orthorhombic HfTaMoNb2C5 (space group Imm2); DFT-PBE (remark: doubtful: the cell and its end members may not have kept one structure); E_mix (ref. HfTa2Nb2C5 and HfMo2Nb2C5, both Imm2): -2.196 meV atom⁻¹